Crystal, Case, Functional, Remark, Ratio of the soft-mode dielectric strength to the ionic permittivity along a, Relative contribution of the soft mode to the lattice dielectric constant along c
perovskite SrZrO3, "(001) film at 0% biaxial strain, space group Pnma, pseudocubic axes a ≤ b", r²SCAN+rVV10, this method missed its lab check; r2SCAN+rVV10 missed a lab check of how strain shifts anatase's soft mode, 0.22, 0.21